Crystal & Space group & System & Functional & Result \\
\hline
Ta3SeS8 & P21/m & - & DFT (r2SCAN) & transparency bandwidth above the lowest plasmon energy 0.01 eV; width of the energy window where the principal components of Re ε differ in sign 0.56 eV; chroma C* 5; CIE L* 66; a* (CIE 1976 L*a*b*) -4; colour coordinate b* -2 \\
Al9Ti & Cmmm & - & DFT (r2SCAN) & magnetic moment per atom 0.0 μ_B/atom \\
WMoTe4 & Pmma & temperature: 600, bands: hse06, carriers: holes, doping: 19 & AMSET without the carriers' screening of phonons (r2SCAN's bands fitted to HSE06's, with spin-orbit coupling) & AMSET-predicted Seebeck coefficient α at n_h = 10¹⁹ cm⁻³ and T = 600 K 405 uV/K; AMSET-calculated p-type power factor maximized over carrier concentration at 600 K 31.5 μW/(cm K²); maximum p-type power factor along the best axis at 600 K from AMSET 48.3 μW/(cm K²); p-type power factor anisotropy at 600 K (AMSET, best-axis peak over worst-axis value at the same doping) 50.6; ZT_max (p-type, T = 600 K, κ_ph assumed) 1.35 \\
Al6NdLa5O18 & P321 & - & Slack's formula on r2SCAN's elastic constants & Slack-model lattice thermal conductivity κ_L at room temperature 10.2 W/m·K \\
IrRe6B3 & P6_3mc & (10-10) surface plane & DFT (r2SCAN) & surface energy γ 3.4 J/m² \\
NiK2H4 & I4/mmm & - & DFT (r2SCAN) & formation energy -0.3 eV per atom \\
double perovskite TaAlSr2O6 & Fm-3m & - & hybrid DFT (HSE06) & calculated lowest direct bandgap 5.28 eV; calculated E_g^SOC 5.18 eV; density ρ 6.76 g/cc; ΔE vs. competing phases -38 meV per atom \\
Pd5Ag3Au4 & P-4m2 & (113) surface & DFT (r2SCAN) & surface energy γ 1.2 J/m² \\
YMg3Pd4GeSb3 & P-43m & - & r2SCAN+rVV10 & width of the energy window where the principal components of Re ε differ in sign 0.00 eV; chroma C* 24; CIE L* 53; a* (CIE 1976 L*a*b*) 15; colour coordinate b* -18; minimum ħω_p over polarizations 4.16 eV \\
CaAlZr6N8 & P3m1 & - & DFT (r2SCAN) & formation energy -1.8 eV per atom \\
AuAgLi2 & Fm-3m & (221) surface plane & DFT (PBEsol) & work function Φ 3.5 eV \\
Hf6O & R-3 & - & Eliashberg theory (on r2SCAN's linear response, with PBEsol's spin-orbit correction) & Sommerfeld coefficient γ (r2SCAN, SOC-corrected where applicable) 5.11 mJ/(mol K²); anisotropic Eliashberg T_c (r2SCAN, with any spin-orbit correction) 0.0 K; total EPC strength 0.21; isotropic Eliashberg T_c 0.0 K; λ × mean-squared phonon energy from r2SCAN (SOC correction included, if any) 47 meV²; ω_log (r2SCAN, with any SOC correction) 12.0 meV \\